## gaseous CoH(iPr-amd)⁺, quintet, cation of: (N,N'-diisopropylacetamidinato)hydridocobalt
B2GP-PLYP-D3(BJ)//ωB97X-D3(BJ) results
remark: the singlet is spin-contaminated, so the true gap may differ much; a ground state's spin is unsure
electronic energy of the S = 0 state relative to the S = 2 state: 0.65 eV

## In$_2$O$_3$ glass, reaction In-O + CH3OH → In-OCH3 + H-O of one molecule with one In-O bond, one 2.12 Å bond taken as a low-product site, its attacked In bound to 6 O and its leaving O bound to 4 In at 94°, 94° and 115° to the bond
r2SCAN+rVV10 results
remark: a learned potential made the glass; other bonds change too; the molecule splits at another bond first; the attacked bond doesn't fully break
ZPE correction to ΔE$_{rxn}$ (relative to the separated gas molecule and glass): 0.09 eV

## tetragonal TiAl$_3$ (I4/mmm), unsupported nanowire of diameter 0.86 nm with its axis along [110], made, Al3Ti-type (D022), 20 atoms per axial period, composition Al$_{15}$Ti$_5$
r2SCAN results
remark: this method missed its lab check on elements' work functions; magnetic here, unlike the bulk, perhaps spuriously
work function: 3.99 eV

## interface-adjacent O interstitial in the Al$_2$SiO$_5$/GaN(0001) heterostructure, 0.0 Å into the amorphous Al2SiO5 from interface 2, the N face, (000-1), of GaN against Al2SiO5, bonded to 1 Al + 3 Ga at charge +2, bonded to 1 Ga + 2 Si at charge -2
TASK results
remark: one site in one model; a metastable level in HSE06; includes a wider rearrangement of the stack; the defect moves or rebonds away from this site; its depth differs with its charge; the same calculation in HSE06 missed its lab check
(+2/+1) charge transition level above the VBM of GaN: 2.52 eV

## Sn at the fcc Rh Σ7 (321)[$\bar{1}$11] symmetric tilt GB, solute concentration at the boundary of 1 atom/0.81 nm²
RPBE results
remark: only its sign in r2SCAN was checked against measurements
Rice-Wang change in work of separation per solute atom, solute at its most stable site on either fracture surface (negative if embrittling): -1.40 eV

## m-ZrO$_2$, As replacing O, O site surrounded by 3 Zr atoms averaging 2.09 Å away, m$_{tot}$(q = +6) = 1 μB, m$_{tot}$(q = +5) = 0 μB, q = +6 not in its ground-state configuration
HISS results
remark: it has rearranged away from the named sites; one charge is never the lowest (negative U); an unsure charge correction; such values missed their lab check
vertical emission energy for recombination of a conduction band electron with the defect in charge state +6: 4.22 eV

## cubic GaAs, Sb replacing Ga, lowest-energy configuration for each charge state
DD-r2SCAN results
donor level (1+/0) above E$_v$: 1.09 eV
pressure coefficient of the (+1/0) transition level relative to the valence band maximum: 19 meV/GPa
linear pressure coefficient of E$_{CBM}$ − ε(+1/0): 95 meV/GPa

## Ir(111) with one fcc-bound O atom per four top-layer Ir atoms (2×2 periodicity), surface Ir atom (bonded to 9 Ir, and to C of the adsorbate; 1.2 Å below the adsorbate-free surface's top heavy atom) beside intact adsorbed CpH, areal coverage of 0.98 per square nanometer
r2SCAN+rVV10 results
remark: a bond of the surface opens
d$_{min}$(Ir–Ir): 2.65 Å
largest bond length d(Ir–Ir): 2.82 Å
substrate–adsorbate bond distance d(Ir–C): 2.13 Å

## aqueous conversion of [Zn(C6H15NO3)(H2O)2]²⁺ (distorted octahedral, singlet, ligand bound by 3 alcohol OH and 1 amine N, protonated at coordinated alcohol O ×3) to [Zn(C6H15NO3)(H2O)]²⁺ (trigonal bipyramidal, singlet, ligand bound by 3 alcohol OH and 1 amine N, protonated at coordinated alcohol O ×3), balanced by liquid water; ligand, in any protonation state: triethanolamine
ωB97M-V/SMD//B3LYP-D4 with no outer waters results
remark: not checked against measurements
standard Gibbs free energy change at 25 °C: 6.6 kJ/mol

## a single Mg adatom on W(110)
transition-state theory on RPBE with r2SCAN+rVV10's prefactor results
remark: the same calculation in r2SCAN+rVV10 missed its lab check on barriers
single-path hopping rate in the most favorable direction at 25 °C: 5.6e+08 s⁻¹
single-path hopping rate in the most favorable direction at 100 °C: 3.2e+09 s⁻¹
single-path hopping rate in the most favorable direction at 250 °C: 2.3e+10 s⁻¹
single-path hopping rate in the most favorable direction at 400 °C: 6.9e+10 s⁻¹

## N_2O≡Si• dangling bond with added Br, near the Si$_4$O$_5$N$_2$/Si(001) interface, distance from interface 1 into the amorphous Si$_4$O$_5$N$_2$: 1.9 Å
HSE06 results
remark: one site in one model; the site was built around H, so may be tight; a lower structure may be missing; not checked against measurements
binding energy of Br relative to a free Br atom (positive if bound), charge state 0 before and after binding: 3.56 eV
bromine binding energy referenced to the free atom for a Fermi level at the silicon valence band edge (positive when bound): 2.43 eV
E$_{bind}$ (isolated Br atom reference, E$_F$ = E$_V$ + E$_g$/2 of Si, > 0 if bound): 2.99 eV
energy gained on binding a free bromine atom when the Fermi level lies at the conduction band minimum of silicon: 3.56 eV

## a-In–Ga–Zn–O with cation ratio In:Ga:Zn = 5:1:6, In atom (bonded to 6 O at 2.13 to 2.36 Å), pristine, quenched model 7
r2SCAN with semicore states results
remark: such values missed their lab check, which had only other elements; a learned potential made the glass
¹¹⁵In quadrupolar coupling constant C_Q: 229 MHz

## Ti2CN (I41/amd), B trapped at a vacancy of Ti, B next to 1 N and 2 C
r2SCAN results
remark: rough, from a coarse k-mesh
relaxation volume: -1.0 Å^3

## Al-substituted CdTe (F-43m, 6.25% Al occupancy on the Cd site, 9.0×10²⁰ cm⁻³), ordered neutral dopants, r2SCAN+rVV10 lattice parameters of the pristine host, spin-orbit coupling neglected
TASK on r2SCAN geometries results
remark: not checked against measurements
ε$_F$ − ε$_c$ for rigid undoped-host bands at matched electron concentration: 1.025 eV
DOS(E$_F$) of the pristine host under equivalent rigid-band electron doping: 5.3e+21 per eV per cm³

## Cl-covered Ge(001)-2×1, reaction P(SiH3)3(g) + Cl* → P(SiH3)2* + SiH3Cl(g) (exchange with a surface group; the two bonds swap partners) at a surface Ge atom, 2.56 nm² slab cell
RPBE//r2SCAN+rVV10 results
remark: not checked against measurements
activation energy with respect to the adsorbed reactant: 1.64 eV
E$_{TS}$ − E(separated reactants): 2.40 eV
ΔE‡_rev (adsorbed products): 0.64 eV

## zinc-blende BAs, Pt interstitial
HSE06 results
remark: a lower state may be missing; unreliable, as a larger cell changes the relaxation energy greatly; this method missed its lab check on levels
E$_{rel}$ (e⁻ capture at q = +1): 0.32 eV
mean phonon energy ħω for electron capture at q = +1: 34 meV

## monoclinic HfO$_2$, Ti–N defect pair (Ti$_{Hf}$–N$_{i}$), total spin moment of 1 μB in the +2 charge state and 0 μB in the +1 charge state
r2SCAN results
remark: a lower electronic state was found; the host also self-traps holes; such energies were too low in their lab check
E$_{abs}$ for hole photoemission to the valence band from q = +2 (vertical): 3.20 eV

## monoclinic Ga$_2$O$_3$, C interstitial, charge +1, spin 1/2, about C1 symmetry, nucleus: Ga with 6 O at 1.92 to 2.07 Å, 2.68 Å from the atom with the most spin
r2SCAN on HSE06 geometries results
remark: this charge is never the stable one; the isotropic part lacks core polarization; in a test radical the isotropic part was over 25% off the all-electron value
A$_{iso}$(⁶⁹Ga): 223 MHz
dipolar hyperfine coupling T(⁶⁹Ga) (A∥ = A$_{iso}$ + 2T): 5.77 MHz

## oxygen vacancy in amorphous mixed Ga–Zn oxide, metal ratio Ga:Zn = 1:5, 150-atom model no. 6
DD-PBE0 + transition-state theory with r2SCAN prefactors results
remark: a learned potential made the glass; not checked against measurements; corrected for the glass's own relaxation
base-10 logarithm of the defect diffusivity in cm²/s at 100 °C in the +2 charge state: -21.9
base-10 logarithm of the defect diffusivity in cm²/s at 200 °C in the +2 charge state: -17.1
base-10 logarithm of the defect diffusivity in cm²/s at 300 °C in the +2 charge state: -13.9
base-10 logarithm of the defect diffusivity in cm²/s at 400 °C in the +2 charge state: -11.8

## a-In–Ga–Zn–O with cation ratio In:Ga:Zn = 3:1:1, O atom (bonded to 3 In; to 4 In without the defect; 3.81 Å from the defect) at interstitial H (charge +1; as a hydroxyl; nearest metals In at 2.3 Å, In at 2.6 Å, In at 2.7 Å, In at 2.9 Å and In at 3.3 Å)
LAK on r2SCAN geometries results
remark: such values missed their lab check; a learned potential made the glass; includes a lasting rearrangement of the glass
¹⁷O quadrupolar coupling constant C_Q: 3.54 MHz

## low-cristobalite SiO$_2$ (101) facet terminated by single silanols at 4.9/nm², F atom (in F4P; bonded to P; F-P 1.55 Å; one of 2 alike) of reacted PF5 (split into F4HOP (with OH from the slab, with no bond to the surface) and F (on Si)), areal coverage of 0.61 per square nanometer
PBEsol ΔSCF on r2SCAN+rVV10 geometries results
remark: not checked against measurements; other products may be lower
core-level F 1s binding-energy shift relative to F bonded to P in gaseous PF$_5$, a mean over 5 such atoms: -1.19 eV

## amorphous indium tungsten zinc oxide (In:W:Zn = 3:1:2 in atomic ratio) with interstitial hydrogen, site average, E$_F$ at the conduction-band edge, referenced to ½H$_2$
DD-PBE0 results
remark: a learned potential made the glass; not checked against measurements; single trapped electrons weren't searched, and may be lower in hybrids
E^f (q = +1): -0.03 eV
E^f (q = -1): -0.66 eV
defect formation energy ΔE$_f$(q = -1) with q = -1 limited to hydride geometries: -0.04 eV

## wurtzite GaN, F–Ge defect pair (F$_{N}$–Ge$_{Ga}$), total spin moment of 0 μB in the +3 charge state and 1 μB in the +2 charge state
HISS results
remark: one charge is never the lowest (negative U); the pair isn't bound at some charges; such values missed their lab check
vertical photoionisation energy for electron release from charge state +2: 3.69 eV
photon energy of vertical emission on hole capture at charge +2, if radiative: 0.36 eV

## HfB2 (P6/mmm), AlB2-type structure, in shear on (0001) along [1-100], other stresses relaxed
r2SCAN results
remark: not checked against measurements; approximate; only a few wavevectors were tested
ideal strength (true stress, limited by phonon instability): 43.4 GPa
engineering shear strain γ at first instability: 24.1 %

## ZrO$_2$ (polar orthorhombic Pca2₁) doped with Ba on 6.25% of the cation sublattice and charge-balanced by vacancies on 3.12% of O sites, (001)-oriented film at -2% epitaxial strain, biaxial, one Zr$_{30}$Ba$_2$O$_{62}$ special quasirandom structure, uniform switching through the Pbcm phase, oxygen ions passing through the cation planes
HSE06 on r2SCAN+rVV10 geometries results
remark: not checked against measurements
activation barrier for ferroelectric switching: 120.2 meV per formula unit

## the reaction SiH4* → SiH3* + H* on Si-terminated MnP-type RhSi(011) (axes b < a < c) precovered with 12.6 Si per nm², 1.58 nm² cell
rev-vdW-DF2 results
remark: this method missed its lab check on clean surfaces' barriers; the search may have missed a lower arrangement of the layer; it binds differently on the clean surface
difference in gas-referenced transition-state energy between the covered and clean surfaces (covered − clean): 0.47 eV

## amorphous Ga-Zn oxide (Ga:Zn = 2:1), O atom (bonded to 3 Ga; 2.99 Å from the defect) at an O vacancy (charge 0; the missing O was bonded to 2 Ga and 1 Zn; nearest metals Zn at 1.3 Å, Ga at 1.6 Å, Ga at 2.8 Å, Ga at 3.2 Å and Ga at 3.5 Å)
LAK on r2SCAN geometries results
remark: such values missed their lab check; a learned potential made the glass; includes a lasting rearrangement of the glass
¹⁷O quadrupolar coupling constant C_Q: 5.06 MHz

## amorphous In-Ga-Zn oxide (In:Ga:Zn = 4:2:3), In atom (neighbours O at 2.13, 2.17, 2.19, 2.29, 2.35 and 2.44 Å; nearest metal Zn at 3.07 Å; 3.6 Å from the defect) at an O vacancy holding one H (charge 0; as H on metal; the missing O was bonded to 1 In, 1 Ga and 2 Zn; nearest metals Zn at 1.8 Å, Ga at 1.9 Å, Zn at 2.1 Å, In at 2.6 Å and Zn at 3.3 Å)
r2SCAN results
remark: a learned potential made the glass; it may ionize in a larger cell; this form is never the stable one in HSE06
spin-up minus spin-down s-electron count in the atomic PAW sphere: 0.007 electrons
atomic p spin population (PAW sphere): 0.000 electrons
d-projected spin population within the atomic PAW sphere: 0.000 electrons

## Hf$_{0.5}$Zr$_{0.5}$O$_2$, o-phase, Pbca, antipolar, film constrained in plane to the (011) net of the polar phase, biaxially strained by +1%, own lowest-energy orientation, alloy modeled by one Hf$_{16}$Zr$_{16}$O$_{64}$ SQS
r2SCAN+rVV10 results
CN_eff(Hf): 6.9
mean bond distance of Hf to its bonded neighbours: 2.145 Å
CN_eff(Zr): 6.8
mean bond distance of Zr to its bonded neighbours: 2.157 Å
CN_eff(O): 3.5
mean bond distance of O to its bonded neighbours: 2.149 Å

## thermal ALD of NiSi with consecutive NiCl$_2$, SiH$_4$ and H$_2$ exposures on Ni/Si-terminated NiSi(010), axis setting b < a < c, doses: 10 Pa for 2 s then 100 Pa for 10 s then 100 Pa for 10 s, with 5 s purges
a mean-field microkinetic model on rev-vdW-DF2 (worse than guessing on published processes) results
remark: this model missed its lab check; growth may be false or begin too cold, as the functionals may put it too far downhill; growth from the precursor alone may be false; some by-products' volatility is assumed; saturation is unsure, as dense layers rebuild the surface; by-products leave only because the model's crowding weakens their binding; unlimited, CVD-like growth from an endless supply of gas, off the film's composition; the amount may depend on the film's assumed reach
net growth per cycle (GPC) of Ni at 400 °C: 58 atoms/nm²
net growth per cycle (GPC) of Si at 400 °C: 120 atoms/nm²

## 4H-SiC, Li replacing C, 4H polytype, C k site, charge state +1, off-site Li resembling an interstitial-vacancy pair, free-carrier scattering neglected, defect concentration 1×10²⁰ cm⁻³, directionally averaged
r2SCAN + T-matrix and Boltzmann transport results
remark: this method missed its lab check on dopants that give free carriers; the defect's scattering is probably a little low
phonon thermal conductivity degradation (T = 300 K): 67 %
Δ(1/κ) at 300 K: 4.8 m K/kW

## interfacial W in the Ir(111)/N-TaN(0001) coincidence interface (N-terminated TaN, WC structure type), one solute per 1.02 nm² of interface, lattice-matched at 16:13 surface cells with a 13.9° twist, mismatch strain of 2.7% and 2.7% taken up by TaN
PBEsol results
remark: the same calculation in r2SCAN missed its lab check; an idealized interface, with no sites tried inside the TaN; the fracture surfaces are metastable
Δ(2γ_int) per solute atom in the Rice-Wang model, solute on the TaN fracture surface (negative = embrittling): 1.37 eV